Simulation summary

We ran GGA-PBEsol on a rutile TiO$_2$ supercell (16 formula units) containing 1 oxygen vacancy and 2 Al substituting for Ti (most stable candidate in the search, (101) layer of P1 symmetry locked in plane to the IrO$_2$ lattice, rutile prototype axes) (remark: not checked against measurements; the rutile cell can't hold a distortion that may lower it; functionals give different space groups; for one orientation of the dopants; undoped rutile TiO2 comes out much too soft; includes local shifts around the defects) and found that its mean polar off-centring of titanium along the a axis is 0.036 Å, its mean Ti polar displacement along the b axis is 0.033 Å and its average polar displacement of Ti along c is 0.022 Å. When the reaction Hf(OtBu)4 → C16H35HfO4* + H* (by C-H scission; Hf(OtBu)4 = tetrakis(tert-butoxo)hafnium) at a full inhibitor layer of 3-hexyne (bound by hexyne → C6H9* + ½ H2; 2.7 per nm²), less one molecule per cell, on bare Cu(111) (1.48 nm² cell, gas at 10 Pa) is calculated with transition-state theory on rev-vdW-DF2//r2SCAN+rVV10 (remark: not checked against measurements; the inhibitors move aside, over an unknown barrier; with estimated vibrations), the E$_a$(from adsorbed state, 250 °C) in the Arrhenius rate law is 1.67 eV, the common logarithm of the forward reaction rate coefficient (per second, from the adsorbed state) at 250 °C is -4.5, the log k$_b$ (base 10, backward reaction, s⁻¹) at 250 °C is 5.1 and the log10 of the reaction probability per surface collision at 250 °C is -18.1.